Calculated properties

Compound  Case  Theory  Remark  net Co gain per ALD cycle at a substrate temperature of 300 °C [atoms/nm²]  net Si gain per ALD cycle at a substrate temperature of 300 °C [atoms/nm²]  net Co gain per ALD cycle at a substrate temperature of 400 °C [atoms/nm²]  net Si gain per ALD cycle at a substrate temperature of 400 °C [atoms/nm²]
thermal atomic layer deposition of CoSi from CoCl₂ followed by SiH₃N(CH₃)₂ on the mixed Co/Si-terminated CoSi(100) surface  doses: 10 Pa for 2 s then 100 Pa for 10 s, with 5 s purges  a mean-field microkinetic model on rev-vdW-DF2 (worse than guessing on published processes)  this model missed its lab check; growth from the precursor alone may be false; some by-products' volatility is assumed; saturation is unsure, as dense layers rebuild the surface; self-limited growth, off the film's composition, with solid C favoured; the amount may depend on the film's assumed reach  11  22  23  46